Simulation summary

We ran DFT-PBEsol on a slab model of the (100) surface of Fe$_{2}$Co$_{3}$Ni$_{2}$ (thickness: approx. 8 Å, indexing: ordered cell) and found that its DOS within ~0.2 eV of E$_{F}$ is 0.997 states/eV per atom, its spin polarisation near the Fermi level is -66.54 % and its maximum site-projected spin moment is 2.981 μB. When the (010) surface of ZrTi2WN2 (Amm2) (10.4 Å film) is calculated with DFT (LDA), the DOS within ~0.2 eV of E$_{F}$ is 0.787 states/eV per atom. We ran DFT-HSE06 on a (11$\bar{2}$0) slab of La$_{3}$Bi$_{2}$S (P$\bar{3}$m1, no. 164) (6.7 Å thick) and found that its DOS within ~0.2 eV of E$_{F}$ is 0.328 states/eV per atom. We ran DFT-r2SCAN on Ba$_{2}$AuCu (Fm$\bar{3}$m, no. 225) and found that its DOS within ~0.2 eV of E$_{F}$ is 0.877 states/eV per atom and its mean Fermi speed is 5.004 10⁵ m/s. When a (111) slab of Hf$_{2}$Ru$_{6}$C (Fm$\bar{3}$m, no. 225) (18.3 Å thick) is calculated with DFT-PBEsol, the DOS within ~0.2 eV of E$_{F}$ is 1.097 states/eV per atom. We ran DFT (LDA) on Cr$_{4}$Ni (Fmmm, no. 69) and found that its DOS within ~0.2 eV of E$_{F}$ is 0.899 states/eV per atom. When a (110) slab of Rh$_{5}$Cu (C2/m, no. 12) (10.2 Å thick) is calculated with DFT-PBEsol, the DOS within ~0.2 eV of E$_{F}$ is 1.711 states/eV per atom. When a (11$\bar{2}$0) slab of ordered AlP$_{0.5}$As$_{0.5}$ (R$\bar{3}$m, no. 166) (9.0 Å thick) is calculated with r²SCAN+D4, the DOS within ~0.2 eV of E$_{F}$ is 0.120 states/eV per atom. We ran optPBE-vdW on a (101) slab of ordered Nb$_{2}$W$_{2.5}$Mo$_{0.5}$ (P4/mmm, no. 123) (12.5 Å thick) and found that its DOS within ~0.2 eV of E$_{F}$ is 0.854 states/eV per atom. We ran DFT-PBEsol on the (110) surface of ZrTi2Ru3 (P4/mmm) (8.8 Å film) and found that its DOS within ~0.2 eV of E$_{F}$ is 0.769 states/eV per atom. When a (100) slab of Pt$_{3}$Au$_{2}$Cu$_{4}$ (C2/m, no. 12) (16.0 Å thick) is calculated with DFT-HSE06, the DOS within ~0.2 eV of E$_{F}$ is 0.270 states/eV per atom. When SrIrBN (P4/nmm) is calculated with DFT-HSE06, the DOS within ~0.2 eV of E$_{F}$ is 0.273 states/eV per atom.